4H-SiC, Mn substitutional on Si (Mn_{Si}), at the 2a Wyckoff position with 4 C nearest neighbours, average distance 1.88 Å; DFT-HSE06 (remark: less sure for a partly filled d or f shell; the host's gap may be too narrow; this method missed its lab check); donor level (+/0) above E_v: 1.05 eV; donor level (+/0) below E_c: 2.09 eV; acceptor level (0/-) above E_v: 1.50 eV; acceptor level (0/-) below E_c: 1.64 eV; double acceptor level (-/2-) above E_v: 2.11 eV; double acceptor level (-/2-) below E_c: 1.03 eV
amorphous oxide of Ga and Zn in the atomic ratio 2:1, O atom (neighbours Ga at 1.88 Å (which has 4 O), Ga at 1.91 Å (4 O), Ga at 1.93 Å (3 O); 2.57 Å from the defect) at an O vacancy (charge +1; the missing O was bonded to 2 Ga and 1 Zn; nearest metals Zn at 1.9 Å, Ga at 1.9 Å, Ga at 2.5 Å, Ga at 3.1 Å and Ga at 3.2 Å); LAK on r²SCAN geometries (remark: not checked against measurements; a learned potential made the glass; this form is never the stable one in HSE06); isotropic ¹⁷O hyperfine constant a_iso: -117 MHz; smallest-magnitude principal value of the ¹⁷O hyperfine tensor: -104 MHz; ¹⁷O hyperfine principal value (intermediate in magnitude): -105 MHz; largest-magnitude principal value of the ¹⁷O hyperfine tensor: -143 MHz
superlattice of alternating rutile TiO2 and SnO2 layers in the (101) orientation, fully relaxed P21/c cell, 2/1 cation-plane repeat, ideal rutile coordinate system; DFT-PBEsol (remark: the same calculation in PBEsol on the r2SCAN+rVV10 structure missed its lab check; the rutile cell can't hold a distortion that may lower it); high-frequency dielectric constant along a: 5.60; optical dielectric constant along the b axis: 5.71; high-frequency dielectric constant along c: 6.68
Pca2_1 HfO2 (001) slab in vacuum (6 cation layers), 1 HF added per 26 Å² cell on each of the two surfaces, polar c axis, (+) and (−) faces those of the as-cut slab; r²SCAN+rVV10 (remark: not checked against measurements; the film left that phase as it relaxed, and what it became depends on the search; sensitive to the arrangement of H); vacuum level offset ΔE_vac (positive polar face minus negative polar face): 1.09 eV
Fe(C2H7O7P2)(OH)(H2O)4⁺ (aq), octahedral, sextet, ligand bound by 1 phosphoryl O, protonated at alcohol O and phosphoryl O ×3; ligand, in any protonation state: 1-hydroxyethane-1,1-diphosphonate; B3LYP-D4/C-PCM with no outer waters; bond length from Fe to the ligand's phosphoryl O: 1.910 Å; d(Fe–OH): 1.899 Å; minimum Fe–O(H2O) bond distance: 2.086 Å; largest Fe–O_w bond distance: 2.139 Å
the gas-phase dissociative ionization e⁻ + GeHMeCl2 → GeHMeCl⁺ + Cl + 2 e⁻; PBE0-D3(BJ)//ωB97X-D3(BJ) (remark: not checked against measurements); thermodynamic threshold (T = 0 K): 11.56 eV
bare C54-TiSi2(001), Cl atom (bonded to Ta) of intact adsorbed TaCl5, coverage 0.64 per nm²; r²SCAN on r²SCAN+rVV10 geometries (remark: the thin slab distorts; the surface is metastable, as it has a lower form; at best metastable, as a reacted form is lower; a charge-transfer final state, so the main line may lie higher); atoms-in-molecules (AIM) charge on Cl with the core vacancy present and its charge counted: 0.02 e; Bader electron gain ΔN of the adsorbate in response to core ionization (overestimates the transferred charge): 0.79
amorphous InGaZnO4 of low density (4.75 g/cm³), O atom (bonded to 1 Ga and 2 Zn at 1.81 to 1.99 Å), defect-free, quenched sample 1; HSE06 on r²SCAN geometries (remark: such values missed their lab check; a learned potential made the glass); electric quadrupole coupling constant C_Q of the O-17 nucleus: 4.52 MHz
a free-standing (001) film of 2 cation layers cut from monoclinic (P21/c) ZrO2, bare; r²SCAN+rVV10 (remark: not checked against measurements; it may have no barrier to the lower form; only metastable); average Bader charge on the cations of cation plane 1, counting inwards from the surface (mean of the two sides): 2.58 e
the reaction Ru(chd)(CO)3* + O* → Ru(chd)(CO)2* + CO2* on Ru(10-11), chd: 1,3-cyclohexadiene; harmonic transition-state theory on RPBE//rev-vdW-DF2 (remark: only an estimate, as no saddle converged); lg(k_f/s⁻¹) at 200 °C, site-normalised, unit coverages: -4.2; lg(k_f/s⁻¹) at 300 °C, site-normalised, unit coverages: -1.1; lg(k_f/s⁻¹) at 400 °C, site-normalised, unit coverages: 1.0; log₁₀(k_−1/s⁻¹), reverse step, per site with θ = 1 for each reacting adsorbate, T = 300 °C: 4.9
gas-phase reaction WCl(NMe2)5 → W(NMe2)5 + Cl; ωB97M-V//PBE0-D3(BJ) (remark: the functionals disagree widely); BDE_298: 329.6 kJ/mol; reaction Gibbs energy, Δ_rG, at T = 298 K and p = 1 bar: 289 kJ/mol; reaction Gibbs energy, Δ_rG, at T = 500 K and p = 1 bar: 260 kJ/mol; reaction Gibbs energy, Δ_rG, at T = 700 K and p = 1 bar: 232 kJ/mol
NbAs (I41md, tetragonal), freestanding 1.21 nm thick membrane with (100) surface orientation, made, 7-atomic-layer-thick film; PBEsol on rescaled r²SCAN geometries (remark: functionals differ widely on its moments); largest local magnetic moment on any atom: 0.00 μ_B